Computed values

## Al₂CaGe₂ (P3̄m1), (101̄1) slab, Al-terminated, with Ge beneath
r2SCAN meta-GGA results
work function: 3.57 eV

## skutterudite NiSb₃, (100) slab, Sb-terminated, with Sb and Ni beneath
r2SCAN meta-GGA results
work function: 4.64 eV

## CuIr2O6 (P42/mnm), (001) surface, ending in half a plane of CuO2 over IrO2
r2SCAN meta-GGA results
work function: 5.59 eV

## Ca3Ni4Ga4 (I-43m), (100) surface, ending in half a plane of Ca over 2 Ni
r2SCAN meta-GGA results
work function: 2.79 eV

## InSc₂Se₄ (Cmcm), (100) slab, InSc2Se4-terminated, with InSc2Se4 beneath
r2SCAN meta-GGA results
work function: 4.65 eV

## Co₇Fe₉ (Pm3̄m), (111) slab, terminated by 4 Fe, with 4 Co beneath
r2SCAN meta-GGA results
work function: 4.11 eV

## Mn3FeB4 (Pm), (001) surface, ending in Mn over B, B, Mn and Mn
r2SCAN meta-GGA results
work function: 3.43 eV

## CaC6 (R-3m), (0001) surface, ending in Ca over 6 C
r2SCAN meta-GGA results
work function: 3.31 eV

## SrNiIn4 (Cmcm), (010) surface, ending in half a plane of In over In
r2SCAN meta-GGA results
work function: 3.97 eV

## AuGaMg (P6̄2m), (112̄1) slab, terminated by a half-occupied layer of Au, with 2 Au beneath
r2SCAN meta-GGA results
work function: 4.04 eV

## CNZr₄ (Imma), (101) slab, terminated by 4 Zr, with CN₂ beneath
r2SCAN meta-GGA results
work function: 3.90 eV

## Ni₃₁Si₁₂ (P321), (101̄1) slab, terminated by a half-occupied layer of Ni, with NiSi beneath
r2SCAN meta-GGA results
work function: 4.76 eV

## CoGa₂Zr₆ (P6̄2m), (0001) slab, Zr₃Co-terminated, with Zr₃Ga₂ beneath
r2SCAN meta-GGA results
work function: 3.33 eV

## B₂Mo₅Si T2 phase, (101) slab, terminated by a half-occupied layer of Mo, with B beneath
r2SCAN meta-GGA results
work function: 4.28 eV

## hexagonal B₂Mg, (101̄1) slab, B-terminated, with Mg beneath
r2SCAN meta-GGA results
work function: 3.56 eV

## ScGa2 (Cmmm), (110) surface, ending in Ga over Sc
r2SCAN meta-GGA results
work function: 4.08 eV